Calculated properties

DFT (LDA) gives bct tin (space group I4/mmm) a mean density of states in a window of roughly ±0.2 eV centred on E_F of 0.530 states/eV per atom and an average band velocity magnitude at E_F of 15.33 10⁵ m/s.
DFT (LDA) gives orthorhombic GeV3C3Sn (space group Pmm2) (remark: doubtful: it includes the strain energy of another functional's geometry) a formation enthalpy of 0.5 eV/atom.
PBE+D3(BJ) predicts that rhombohedral GaSbSe2Te (space group R3m) has a formation enthalpy of -0.2 eV/atom.
PET-MAD-S 1.6 (machine-learned potential) predicts that rhombohedral Al4NPSb2 (space group R3m) has a formation enthalpy of -0.3 eV/atom.
CHGNet 0.3.0 (machine-learned potential) predicts that orthorhombic Cu2MnSnSe4 (copper manganese tin selenide) (space group Amm2) has an E − E(I-42m ordering) of 16.61 meV atom⁻¹.
DFT-PBEsol predicts that orthorhombic SrCaTiMnO6 (space group Pmmm) (+0.75% (001) biaxial strain) has a maximum site-projected spin moment of 2.300 μB, an energy relative to the unstrained structure of 1.392 meV atom⁻¹ and an average in-plane stress (tensile positive) of 2.772 GPa.
DFT-PBE predicts that orthorhombic Zr2HfSiO8 (space group Cmmm) has a formation enthalpy of -3.1 eV/atom.
PBE+D4 predicts that Hg2TeO3 (space group Pma2) has a directionally averaged hole effective mass (harmonic mean) of 0.764 mₑ.
PBE+U predicts that Cs3CuCrO4 (space group Amm2) has a net spin moment of 0.3 μ_B/atom.
PET-OMat-S+D3(BJ) (machine-learned potential) predicts that hexagonal WS2 (tungsten disulfide) (space group P63/mmc) (+4.5% strain along the [1-100] axis, no transverse cell relaxation) has an energy relative to the unstrained structure of 23.90 meV atom⁻¹ and an axial stress under uniaxial loading (tensile positive) of 9.338 GPa.
DFT-PBE predicts that tetragonal TeMoO6 (space group P4/mbm) (remark: doubtful: it includes the strain energy of another functional's geometry) has a formation enthalpy of -1.1 eV/atom.
DFT-PBEsol predicts that cubic Mg4GeBr4 (space group P-43m) (remark: doubtful) has a mean electronic dielectric constant ε_∞ of 8.145 and a long-wavelength refractive index n_∞ averaged over polarisation directions of 2.854.
DFT-PBEsol gives rhombohedral CdZnTe2 (space group R3m) (P = 0.5 GPa) an average volume per atom of 30 Å^3/atom.
LDA (VWN) gives TiSnTaS6 (space group P3m1) (+1% biaxial strain in the (0001) plane) a mean density of states in a window of roughly ±0.2 eV centred on E_F of 0.309 states/eV per atom.
DFT-PBE predicts that orthorhombic Sr2ZrTiO6 (space group Amm2) (remark: doubtful) has an effective mass of electrons of 0.80 mₑ.
DFT-PBEsol predicts that orthorhombic Ga4As3Bi (space group Pmm2) (P = 8 GPa) has a unit-cell edge length a of 3.971 angstrom, a cell parameter along the b axis of 7.963 angstrom, a lattice parameter c of 5.628 angstrom, a theoretical density of 6.649 g/cc, an avg. NN distance r_NN of 2.405 angstrom and a shortest bond length from As to its first coordination sphere of 2.365 angstrom.